With r²SCAN, we obtain for an O atom (bonded to 1 In, 1 Ga and 1 Zn; 3.23 Å from the defect) at an O vacancy (charge 0; the missing O was bonded to 2 In and 2 Zn; nearest metals In at 1.7 Å, Zn at 1.9 Å, In at 2.1 Å, Zn at 2.1 Å and Ga at 3.4 Å) in low-density amorphous structure of InGaZnO₄ at 5.24 grams per cubic centimetre (remark: such values missed their lab check; a learned potential made the glass) an oxygen-17 quadrupolar coupling C_Q of 4.60 MHz and an asymmetry parameter of the nuclear quadrupole interaction of 0.63.